Formula; System; Theory; Remark; Result
Rh (fcc) sigma-7 (321)[-111] symmetric tilt grain boundary with Mg solute; A = 0.81 nm² per solute; r2SCAN meta-GGA; "not checked against measurements; the host has moments that may be an artifact"; free-surface segregation energy, ΔE_seg^FS, relative to substitutional solute in bulk Rh, with the solute where cleavage leaves it (negative = segregation favored) -0.40 eV
titanium at the coincidence-lattice interface of rhodium (111) with the nitrogen-terminated (0001) face of WC-type TaN; 1.00 nm² of interface per solute atom, surface cell ratio 16:13, relative rotation 13.9°, residual TaN strain 1.5% / 1.5%; r2SCAN meta-GGA; "not checked against measurements; an idealized interface, with no sites tried inside the TaN; the host has moments that may be an artifact; the fracture surfaces are metastable"; surface segregation energy E_seg^surf relative to substitution in bulk Rh, solute on the TaN fracture surface (negative if bound) -1.43 eV
Cu at the Rh(111)/TiN(001) coincidence interface; 1.00 nm² of interface per solute atom, surface cell ratio 16:11, relative rotation 4.3°, residual TiN strain 2.4% / -0.8%; r2SCAN meta-GGA; "not checked against measurements; an idealized interface, with no sites tried inside the TiN; the host has moments that may be an artifact; may not be fully relaxed"; free-surface segregation energy of a solute from a substitutional site in bulk Rh to the Rh fracture surface (negative if bound) -0.37 eV